Simulation summary

crystal & symmetry & theory & ratio of the DOS at E$_{F}$ to the average DOS on the emptier side & electronic density of states (DOS) averaged over the emptier side [per eV per atom] \\
\hline
A15 Mo$_{3}$Os & - & DFT-r2SCAN & 1.31 & 0.70 \\
cesium tantalum telluride Cs$_{3}$Ta$_{2}$Te$_{6}$ & Amm2, #38 & DFT-r2SCAN & 0.30 & 0.47 \\
CsTaTe3 & Cmc21 & DFT-r2SCAN & 0.46 & 0.57 \\
Ru$_{2}$VGa intermetallic & P4/mmm, #123 & DFT-r2SCAN & 0.87 & 0.54 \\
cobalt ruthenium arsenide CoRuAs$_{4}$ & C2/m, #12 & DFT-r2SCAN & 0.13 & 0.34 \\
sodium tantalum selenide NaTaSe$_{3}$ & Cmc2$_{1}$, #36 & DFT-r2SCAN & 0.33 & 0.25 \\
ScMoReOs & F-43m & DFT-r2SCAN & 0.36 & 0.60 \\
AuCu3-type LaPd$_{3}$ & - & DFT-r2SCAN & 1.66 & 0.14 \\
mercury palladium telluride HgPd$_{2}$Te$_{3}$ & P$\bar{3}$m1, #164 & DFT-r2SCAN & 0.56 & 0.42 \\
TmTa$_{2}$Ru$_{4}$Ga intermetallic & P4/mmm, #123 & DFT-r2SCAN & 0.22 & 0.46 \\
WRu$_{3}$Ga$_{2}$ intermetallic & I4/mmm, #139 & DFT-r2SCAN & 0.38 & 0.44 \\
Zr$_{2}$ReRh intermetallic & Pm$\bar{3}$m, #221 & DFT-r2SCAN & 0.46 & 0.69 \\
PmPd$_{2}$Cu$_{3}$ intermetallic & Imm2, #44 & DFT-r2SCAN & 0.61 & 0.43 \\